First-principles data

Compound & System & Method & Remark & Band position (harmonic approximation) [cm⁻¹] \\
\hline
α-cristobalite SiO$_{2}$(101) slab bearing 4.9 single silanols (≡Si-OH) per square nanometer of surface & band of the bend of OH bonded to Si and Sn (one mode per cell) at the reacting site after the step Sn-O-H* + HfCl4 → Sn-O-HfCl3* + HCl (earlier: SnCl4 binds at O-H and loses Cl as HCl, then H2O replaces the grafted group's Cl with OH, releasing HCl (three times)), supercell cross-section 1.6 nm² & rev-vdW-DF2 & such values missed their lab check in r2SCAN+rVV10; the product may have lower forms & 1115 \\